a free-standing (-111) film of 6 cation layers cut from monoclinic (P21/c) HfO2, 2×1 cell, bare by r2SCAN+rVV10 (remark: not checked against measurements) => surface energy per unit area (mean of both faces) 1.50 J m-2, total energy relative to the bulk m-phase (P21/c) 340.9 meV per cation, abs. face-to-face vacuum-level offset 0.00 eV
a free-standing (112) film of 8 cation layers cut from tetragonal (P42/nmc) ZrO2, indexed on a 3.6 × 3.6 × 5.2 Å cell, with 3 × (O replaced by NH) on each face per 37 Å² cell by LDA on r2SCAN+rVV10 geometries (remark: not checked against measurements) => surface energy per unit area (mean of both faces, relative to the crystal and free NH3 and H2O at 0 K) 2.88 J m-2, relative energy ΔE with the bulk m-phase (P21/c) and isolated NH₃ and H₂O at 0 K as reference states 885.3 meV per cation, E(parent bulk) − E(monoclinic P21/c bulk) 54.7 meV per cation, total-energy change per substitution of NH for O on the bare film, with uptake of NH₃ and release of H₂O (negative when energetically favoured) 0.832 eV
unsupported (101) nanosheet comprising 7 cationic layers of orthorhombic Pbcn-Hf₀.₅Zr₀.₅O₂, indexed with a = 4.9 Å, b = 5.7 Å, c = 5.2 Å, alternating Hf/Zr layers, no adsorbates by r2SCAN on r2SCAN+rVV10 geometries (remark: not checked against measurements) => surface energy per unit area (mean of both faces) 1.61 J m-2, total energy relative to the bulk m-phase (P21/c) 695.2 meV per cation, E(parent bulk) − E(monoclinic P21/c bulk) 107.4 meV per cation, abs. face-to-face vacuum-level offset 0.00 eV